Computed values

time-dependent r²SCAN run on Si2BAs (space group I-42d) finished: energy of the dominant peak in the electron energy-loss spectrum from time-dependent DFT = 18.8 eV
time-dependent r²SCAN run on Heusler MnCo2Si finished: energy of the dominant peak in the electron energy-loss spectrum from time-dependent DFT = 23.4 eV
time-dependent r²SCAN run on IrZnF6 (space group R-3) finished: energy of the dominant peak in the electron energy-loss spectrum from time-dependent DFT = 26.8 eV
time-dependent LDA run on double perovskite Ba2MnMoO6 (space group Fm-3m) finished: energy of the dominant peak in the electron energy-loss spectrum from time-dependent DFT = 27.1 eV
time-dependent r²SCAN run on NbRuO4 (space group I41md) finished: energy of the dominant peak in the electron energy-loss spectrum from time-dependent DFT = 27.5 eV
time-dependent r²SCAN run on RuSi4P4 (space group P1) finished: energy of the dominant peak in the electron energy-loss spectrum from time-dependent DFT = 19.8 eV
time-dependent r²SCAN run on RuLuCa2O6 (space group P21/c) finished: energy of the dominant peak in the electron energy-loss spectrum from time-dependent DFT = 37.6 eV
time-dependent r²SCAN run on MnY4S7 (space group Cm) finished: energy of the dominant peak in the electron energy-loss spectrum from time-dependent DFT = 19.3 eV
time-dependent r²SCAN run on Ba2PtAl (space group R3m) finished: energy of the dominant peak in the electron energy-loss spectrum from time-dependent DFT = 24.3 eV
time-dependent r²SCAN run on V4AlS8 (space group F-43m) finished: energy of the dominant peak in the electron energy-loss spectrum from time-dependent DFT = 22.4 eV
time-dependent r²SCAN run on Ir2NdB2 (space group Fddd) finished: energy of the dominant peak in the electron energy-loss spectrum from time-dependent DFT = 31.1 eV
time-dependent r²SCAN run on AlV5C2 (space group Immm) finished: energy of the dominant peak in the electron energy-loss spectrum from time-dependent DFT = 22.6 eV
time-dependent r²SCAN run on RuSi2 (space group Cmce) finished: energy of the dominant peak in the electron energy-loss spectrum from time-dependent DFT = 21.9 eV
time-dependent r²SCAN run on hexagonal dicobalt germanide finished: energy of the dominant peak in the electron energy-loss spectrum from time-dependent DFT = 22.2 eV
time-dependent r²SCAN run on IrLiK3O4 (space group C2/c) finished: energy of the dominant peak in the electron energy-loss spectrum from time-dependent DFT = 30.9 eV
time-dependent r²SCAN run on Zn5Se4S (space group I-4) finished: energy of the dominant peak in the electron energy-loss spectrum from time-dependent DFT = 16.7 eV